First-principles data

Nb2CoPt5 (space group Amm2) by DFT-r2SCAN -> mean atomic volume 15.2 Å^3/atom
KGa (space group Pnma) by DFT-r2SCAN -> CIELAB lightness L* 69, a* coordinate in CIELAB color space -5, CIELAB b* -3, C* 6
K4CrO5 (space group I4) by DFT-HSE06 -> theoretical bandgap 2.71 eV
orthorhombic Ti₂Nb₃Ge₃ (space group Cmcm, no. 63) by DFT-r2SCAN -> mean atoms-in-molecules (AIM) charge on Ti 1.12 e, mean atoms-in-molecules (AIM) charge on Nb 0.68 e, mean atoms-in-molecules (AIM) charge on Ge -1.42 e
UNi4Al (space group F-43m) by DFT-r2SCAN -> DOS(EF) 0.53 per eV per atom
orthorhombic La₅GaBi₂ (space group Pbam, no. 55) by r²SCAN+rVV10 -> magnetisation μ0M 0.13 T, spin polarisation at the Fermi level 4 %
V5CrMn6 (space group Immm) by DFT-r2SCAN -> minimum V–Mn interatomic distance 2.58 Å, minimum Cr–Mn interatomic distance 2.61 Å
SrPd2AsH (space group Cmcm) by DFT-r2SCAN -> Im ε_inter at ħω = 0.5 eV 25, Im ε_inter at ħω = 0.75 eV 17, Im ε_inter at ħω = 1 eV 19, Im ε_inter at ħω = 1.25 eV 12, Im ε_inter at ħω = 1.5 eV 8.6, Im ε_inter at ħω = 2 eV 8.4
Sr2Rh3AuBi4 (space group P-4m2) by r²SCAN+rVV10 -> mean atomic volume 24.6 Å^3/atom
tetragonal CaGe₃ (space group I4/mmm, no. 139) by DFT-r2SCAN -> incompressibility 55 GPa
La2ScSb3 (space group C2/m) by DFT-HSE06 -> theoretical bandgap 0.00 eV
tetragonal LaAuSi (space group I4̄m2, no. 119) by DFT-r2SCAN -> Si–Si nearest-neighbor distance 2.40 Å, minimum Au–Si interatomic distance 2.48 Å, minimum La–Au interatomic distance 3.25 Å
orthorhombic ScNiC₂ (space group Amm2, no. 38) by DFT-r2SCAN -> incompressibility 182 GPa
monoclinic Ag₂Mn₃V₃O₁₂ (space group C2/c, no. 15) by r²SCAN+U -> conduction-band effective mass 6.50 m₀
monoclinic LiCdInO₃ (space group P2₁/m, no. 11) by DFT-r2SCAN -> Li-site Vzz -0.128 ×10²¹ V/m², ηQ(Li) 0.96, Li quadrupolar coupling magnitude 0.124 MHz, position of the highest-frequency peak in the lithium NQR spectrum 0.071 MHz, Cd-site Vzz 11.8 ×10²¹ V/m², ηQ(Cd) 0.25
trigonal NaCuCdF₆ (space group P3̄1c, no. 163) by DFT-r2SCAN -> mean atoms-in-molecules (AIM) charge on Na 0.92 e, mean atoms-in-molecules (AIM) charge on Cu 1.75 e, mean atoms-in-molecules (AIM) charge on Cd 1.52 e, mean atoms-in-molecules (AIM) charge on F -0.70 e
AlTeS2 (space group R-3m) by DFT-r2SCAN -> Al-site Vzz 0.25 ×10²¹ V/m², ηQ(Al) 0.00, Al quadrupolar coupling magnitude 0.884 MHz, position of the highest-frequency peak in the aluminum NQR spectrum 0.265 MHz, Te-site Vzz 86.0 ×10²¹ V/m², ηQ(Te) 0.00
tetragonal SrGa₃Al₄ (space group P4/mmm, no. 123) by DFT-r2SCAN -> (ρλ)_max (worst transport axis) 67.3 ×10⁻¹⁶ Ω m²
tetragonal TbFe₂Si₂ (space group I4/mmm, no. 139) by DFT-r2SCAN -> average Bader volume of Tb 15.9 Å³, average Bader volume of Fe 13.3 Å³, average Bader volume of Si 17.9 Å³
rhombohedral Ba₄ZrOs₃O₁₂ (space group R3̄m, no. 166) by DFT-HSE06 -> theoretical bandgap 1.18 eV
orthorhombic CsLaCl₄ (space group Pnma, no. 62) by r²SCAN+rVV10 -> occupied Cl 3p band centre relative to the VBM -1.37 eV
Ca4MgPt (space group F-43m) by DFT-r2SCAN -> Drude plasma energy ħΩ_p 2.42 eV, Fermi velocity vF (rms) 3.18 ×10⁵ m/s, resistivity–mean free path product (ρλ) 28.7 ×10⁻¹⁶ Ω m²
orthorhombic BaZnOSe (space group Cmcm, no. 63) by DFT-r2SCAN -> Eg (r2SCAN, no SOC) 2.41 eV
rhombohedral RbV(SO₄)₂ (space group R3̄, no. 148) by r²SCAN+U -> mean V spin magnetic moment including the spin polarization it induces 2 μB
monoclinic La₂RhGa₂ (space group C2/m, no. 12) by DFT-r2SCAN -> spectral reflectance R(λ) at 450 nm 53 %, spectral reflectance R(λ) at 550 nm 55 %, spectral reflectance R(λ) at 633 nm 55 %, spectral reflectance R(λ) at 650 nm 55 %
monoclinic MgIr (space group C2/m, no. 12) by DFT-r2SCAN -> Mg-site Vzz -1.35 ×10²¹ V/m², ηQ(Mg) 0.30, Mg quadrupolar coupling magnitude 6.49 MHz, position of the highest-frequency peak in the magnesium NQR spectrum 1.91 MHz
orthorhombic Y₃Pd (space group Cmcm, no. 63) by DFT-r2SCAN -> mean atoms-in-molecules (AIM) charge on Y 0.87 e, mean atoms-in-molecules (AIM) charge on Pd -2.61 e
La3Pd2In3 (space group P-62m) by DFT-r2SCAN -> Im ε_inter at ħω = 3 eV 11, Im ε_inter at ħω = 5 eV 7.0
monoclinic TlBaSrCa₂Cu₃O₉ (space group Pm, no. 6) by DFT-r2SCAN -> minimum Cu–O interatomic distance 1.89 Å, minimum Tl–O interatomic distance 2.10 Å, minimum Ca–O interatomic distance 2.39 Å, minimum Sr–O interatomic distance 2.50 Å, minimum Ba–O interatomic distance 2.72 Å
orthorhombic La₅Ru₂Au₂ (space group Cmce, no. 64) by DFT-r2SCAN -> Ru-site Vzz -4.46 ×10²¹ V/m², ηQ(Ru) 0.63, Ru quadrupolar coupling magnitude 49.6 MHz, position of the highest-frequency peak in the ruthenium NQR spectrum 14.0 MHz
monoclinic Sr₆S₅ (space group C2/m, no. 12) by r²SCAN+rVV10 shifted to the HSE06 gap -> refractive index at 42° from [001] at a wavelength of 589 nm 1.90, index of refraction at 589 nm along a principal axis tilted 22° from a 2.23, n (E ∥ b, λ = 589 nm) 2.35
tetragonal MnNi₁₄Cu (space group P4/mmm, no. 123) by DFT-r2SCAN -> average Bader volume of Mn 9.9 Å³, average Bader volume of Ni 10.8 Å³, average Bader volume of Cu 10.5 Å³